Calculated properties

amorphous Al2SiO5, one Ar atom by transition-state theory on rev-vdW-DF2 on r2SCAN+rVV10 geometries (remark: not checked against measurements; a learned potential made the glass; uncertain by an order of magnitude or more; a real film may be far more permeable) => log10 of the permeability in mol/(m s Pa) (dilute gas, 25 °C, median over 5 cells) -67.3, log10 of the permeability in mol/(m s Pa) (dilute gas, 200 °C, median over 5 cells) -47.8, log10 of the permeability in mol/(m s Pa) (dilute gas, 400 °C, median over 5 cells) -37.9, log10 of the permeability in mol/(m s Pa) (dilute gas, 900 °C, median over 5 cells) -27.8
CsCl-type IrAl(110) / Si-terminated fluorite NiSi2(111) junction, listed from the bottom up, strained by up to 1.6%, each crystal's close-packed rows turned from the last one's by 9° by DFT (r2SCAN) (remark: an idealized interface) => net Bader charge per area of the lower IrAl -0.5 e/nm², net Bader charge per area of the upper NiSi2 0.5 e/nm²